{"formula": "AgZnZr", "sg": "P4/nmm", "xc": "LDA", "formation enthalpy [eV atom⁻¹]": -0.13}
{"formula": "MgHgZn2S4", "sg": "R3m", "xc": "r2SCAN+rVV10", "formation enthalpy [eV atom⁻¹]": -0.97}
{"formula": "MgPt₅", "sg": "P4/mmm", "xc": "r²SCAN", "formation enthalpy [eV atom⁻¹]": -0.30}
{"formula": "Nb3V3Al2", "sg": "I4mm", "xc": "PBEsol", "formation enthalpy [eV atom⁻¹]": -0.10}
{"formula": "Nb2MoRu", "sg": "P4/mmm", "xc": "PET-OMAD-S (machine-learned potential)", "formation enthalpy [eV atom⁻¹]": -0.22}
{"formula": "ordered NaAuSe₁.₅S₀.₅", "sg": "Amm2", "xc": "optB88-vdW", "remark": "doubtful: it includes the strain energy of another functional's geometry", "formation enthalpy [eV atom⁻¹]": -0.50}
{"formula": "Rh₂SbY₂", "sg": "Immm", "xc": "r²SCAN", "formation enthalpy [eV atom⁻¹]": -1.00}
{"formula": "Br₃ClCsCu₂Tl", "sg": "P1", "xc": "r²SCAN", "formation enthalpy [eV atom⁻¹]": -1.04}